Calculated properties

formula	space group	system	method	remark	result
layered h-GaN (constrained flat) with 41.7% Sc on the cation sublattice and the dopants restricted to every other c-plane	-	relaxed lattice, Ga28Sc20N48 simulation cell	PBEsol	not checked against measurements	total energy difference with respect to the wurtzite phase 137.4 meV per formula unit
Al(N(CH3)2) adsorbed on Al/Ni-terminated NiAl(110) precovered with 6.4 O per nm²	-	A = 0.94 nm²	rev-vdW-DF2	this method missed its lab check on clean surfaces; the search may have missed a lower arrangement of the layer	energy of formation from Al(s), CH4(g), NH3(g) and H2(g) -0.08 eV; ΔE_ads relative to the clean surface (positive = weaker adsorption) -0.73 eV
zinc-blende SiGe	F-43m	C on Si's site next to a vacancy of Si, an ordered alloy, net spin 1 μB at charge -1 and 0 μB at charge -2	HISS	the spin is unsure; the same atoms are lower as another defect; this method missed its lab check	(−1/−2) thermodynamic transition level above the valence band edge 1.06 eV; (−1/−2) thermodynamic transition level below the conduction band edge 0.29 eV
bare W(110) vs. amorphous Si3N4 (4.3 nm⁻² NH2, 4.3 nm⁻² NH)	-	initial uptake of HfI4 after the inhibitor acetic acid (100 Pa; a full layer wherever it stays), precursor partial pressure 10 Pa	transition-state theory on r²SCAN+rVV10 (no better than guessing on published processes)	this method missed its lab check on sticking probabilities; first steps on ideal surfaces, not a film's selectivity; one patch of a glass that a learned potential made; the limits are for a further step that takes 1 s or no time; the slab has a lower form; this approach missed its lab check on selectivity; uptake on Si3N4 may be too low; uptake on W(110) may be too low	lower limit of log10 of the uptake-rate ratio W(110)/Si3N4 at 150 °C -49.3; orders of magnitude by which uptake on W(110) is faster than on Si3N4 at 150 °C, upper limit -39.4